Calculated properties

| formula | symmetry | case | expt. | method | electron affinity [eV] |
|---|---|---|---|---|---|
| Sn2Pb5S7 (001) surface | P-1, triclinic | 9.2 Å thick film | - | HSE | 3.75 |
| RbCl3 (100) surface | P-1, triclinic | 11.0 Å thick film | - | HSE | 3.85 |
| Rb2NaIrBr6 | P-3m1 | (11-20) surface, 11.0 Å film | - | GGA-PBEsol | 3.76 |
| LaZrSbO6 | P312 | (11-20) surface, 5.4 Å film | - | HSE | 3.22 |
| MgCdSeTe | Cc | (010) surface, 4.4 Å film | - | r²SCAN | 3.15 |
| In3Al2P4As | C2 | (100) surface, 18.2 Å film | - | r²SCAN | 3.93 |
| ordered PbS0.8Se0.2 (110) surface | I4/m, tetragonal | 13.3 Å thick film | - | GGA-PBEsol | 3.57 |
| SrLi2Se2 (11-20) surface | P-3m1, trigonal | 6.4 Å thick film | - | HSE12s | 2.11 |
| SnPt2S2Se4 | C2/m | sheet, 1 layer | - | optB88-vdW | 4.57 |
| ordered W0.5Mo0.5S2 | Cmm2, orthorhombic | freestanding sheet, thickness of 3 layers | - | HSE06+D3(BJ) | 4.07 |
| alumina (Al2O3) | P21/c, monoclinic | (001) face, 10.1 Å thick film | Al2O3 (amorphous): electron affinity = 3 eV | TASK | 3.02 |
| CuKS (001) surface | Pnma, orthorhombic | 15.5 Å thick film | - | HSE | 2.08 |
| VCuRb2S4 (010) surface | Fddd, orthorhombic | 9.9 Å thick film | - | HSE12s | 3.47 |
| Hg2CdSe2Te (100) surface | Cmc21, orthorhombic | 19.8 Å thick film | - | GGA-PBEsol | 4.88 |
| CdO | P63/m | (10-10) surface, 19.7 Å film | - | TM | 4.66 |
| B5P2AsSb2 (100) surface | C2, monoclinic | 11.5 Å thick film | - | r²SCAN | 4.45 |